Simulation summary

| Formula | Symmetry | Method | ΔE vs. competing phases [meV per atom] | DOS at E_F [per eV per atom] |
|---|---|---|---|---|
| Zr2Se (zirconium selenide) | P4/nmm | r²SCAN | 72 | 0.53 |